Simulation summary

monoclinic LiNi₂Ga₃O₈ [Cm, no. 8] by r2SCAN => calculated gap between occupied and unoccupied bands at the sampled k-points (may overestimate the band gap, reported as 0 below 0.1 eV) 0.40 eV
orthorhombic Cs₂CrO₃ [Cmce, no. 64] by r2SCAN => calculated gap between occupied and unoccupied bands at the sampled k-points (may overestimate the band gap, reported as 0 below 0.1 eV) 1.25 eV
RbNaNiO2 [C2/m] by r2SCAN => calculated gap between occupied and unoccupied bands at the sampled k-points (may overestimate the band gap, reported as 0 below 0.1 eV) 0.83 eV
Cs2Fe3ZrF12 [C2/m] by PBE+U => calculated gap between occupied and unoccupied bands at the sampled k-points (may overestimate the band gap, reported as 0 below 0.1 eV) 3.19 eV
monoclinic TmFeGe₂O₇ [C2/m, no. 12] by r2SCAN (remark: 4f levels left out) => calculated gap between occupied and unoccupied bands at the sampled k-points (may overestimate the band gap, reported as 0 below 0.1 eV) 2.01 eV
tetragonal Cs₂CaV₂O₇ [I4/mmm, no. 139] by PBE+U => calculated gap between occupied and unoccupied bands at the sampled k-points (may overestimate the band gap, reported as 0 below 0.1 eV) 0.38 eV
Co2TlO3 [P-1] by r2SCAN => calculated gap between occupied and unoccupied bands at the sampled k-points (may overestimate the band gap, reported as 0 below 0.1 eV) 0.00 eV
orthorhombic NaLiV₃O₇ [Fmmm, no. 69] by PBE+U => calculated gap between occupied and unoccupied bands at the sampled k-points (may overestimate the band gap, reported as 0 below 0.1 eV) 1.53 eV
orthorhombic LiCaFe₂F₇ [Imma, no. 74] by r2SCAN => calculated gap between occupied and unoccupied bands at the sampled k-points (may overestimate the band gap, reported as 0 below 0.1 eV) 1.02 eV
orthorhombic La₃Pd₂Ni₂Zn₄ [Immm, no. 71] by PBE => calculated gap between occupied and unoccupied bands at the sampled k-points (may overestimate the band gap, reported as 0 below 0.1 eV) 0.00 eV
orthorhombic Ho₂NdNiAl₁₁ [Imm2, no. 44] by PBE (remark: 4f levels left out) => calculated gap between occupied and unoccupied bands at the sampled k-points (may overestimate the band gap, reported as 0 below 0.1 eV) 0.00 eV
orthorhombic EuNi₁₀Ga₃ [Fmm2, no. 42] by PBE+U => calculated gap between occupied and unoccupied bands at the sampled k-points (may overestimate the band gap, reported as 0 below 0.1 eV) 0.00 eV
Na2Ni5Ge4O14 [P-1] by r2SCAN => calculated gap between occupied and unoccupied bands at the sampled k-points (may overestimate the band gap, reported as 0 below 0.1 eV) 1.48 eV
LiCr11O17 [R3m] by r2SCAN => calculated gap between occupied and unoccupied bands at the sampled k-points (may overestimate the band gap, reported as 0 below 0.1 eV) 0.00 eV